S interstitial inside the layer of free-standing monolayer 1T-HfS<sub>2</sub> by rev-vdW-DF2 (remark: the same atoms are lower as another defect; depends on the cell's size; not checked against measurements) => E<sub>f</sub>^0 referenced to α-sulfur 3.55 eV, formation energy of the neutral defect under Hf-rich conditions 5.91 eV, formation energy of the neutral defect under S-rich conditions 3.55 eV
CH on Se's site in free-standing monolayer InSe by r²SCAN+rVV10 (remark: a lower bound, as the guest's own compounds aren't counted; not checked against measurements) => ΔH<sub>f</sub> of the neutral defect, In-rich, C referenced to graphite and H to H<sub>2</sub> gas 2.44 eV, ΔH<sub>f</sub> of the neutral defect, Se-rich, C referenced to graphite and H to H<sub>2</sub> gas 3.64 eV
adsorbed O atom on an isolated WS<sub>2</sub> monolayer (2H polytype) with both in-plane lattice constants expanded by 4% by rev-vdW-DF2 (remark: not checked against measurements) => formation energy for charge state q = 0, with O<sub>2</sub> gas as the source -0.52 eV
H_Se point defect in suspended monolayer 1T-ZrSe<sub>2</sub> by HSE (remark: depends on the cell's size; not checked against measurements) => E^f[D^0] with H<sub>2</sub> gas and solid Se as reservoirs 2.30 eV